Computed values

compound  functional  remark  thermodynamic threshold energy at 0 K [eV]
formation of CuF⁺, CuF and 2 outgoing electrons by electron impact on gas-phase [CuF]2  r²SCAN-D4//ωB97X-D3(BJ)  not checked against measurements  12.49
formation of the Si(OH)2⁺/OH⁻ ion pair in electron collisions with free Si(OH)3 molecules  B2GP-PLYP-D3(BJ)//ωB97X-D3(BJ)  not checked against measurements  10.66